Computed values

Al(N(CH3)2) adsorbed on Mo(110) was studied in rev-vdW-DF2, where its q_ads (Bader) equals 0.11 e, its work function change upon adsorption at one adsorbate per 1.12 nm² equals -0.70 eV and its ω_max of the adsorbate (harmonic) equals 2973 1/cm.

Within B3LYP-D4/C-PCM, the wet-etch reaction in which aqueous OH⁻ breaks the Si-Si bond of silicon modeled as a Si(OH)3-SiH3 cluster (3 additional explicit water molecules, 1 M etchant, associative mechanism) (remark: this method missed its lab check) is found to have a Gibbs energy change at 25 °C on going from the structure at the foot of the ωB97M-V barrier to the one at its top of 63.4 kJ/mol.

the gas-phase reaction Zn(OEt)2 + NH3 → Zn(NH2)(OEt) + EtOH was studied in transition-state theory on r2SCAN-D4//PBE0-D3(BJ) (remark: not checked against measurements; the saddle lies below the separated products; the reactants first form a complex; the barrier from the reactants' complex may be much higher), where its log10(k′/s⁻¹), with k′ the pseudo-first-order rate constant at 100 Pa co-reactant and 200 °C equals 3.4, its log10(k′/s⁻¹), with k′ the pseudo-first-order rate constant at 100 Pa co-reactant and 300 °C equals 3.2 and its log10(k′/s⁻¹), with k′ the pseudo-first-order rate constant at 100 Pa co-reactant and 400 °C equals 3.1.

Within rev-vdW-DF2, an ordered monolayer of the silanetriol C6H8O3Si (O-H* + R-Si(OH)3 → O-Si(OH)2R* + H2O, R = phenyl) on hydroxylated α-Al2O3(0001), with 15.3 bridging OH per nm² (3.41 molecules per nm², 2 per cell) (remark: the silanes aren't cross-linked) is found to have an average number of bonds formed with the substrate of 1 per molecule and an average adsorbate–substrate bond length d(Si–O) of 1.65 angstrom.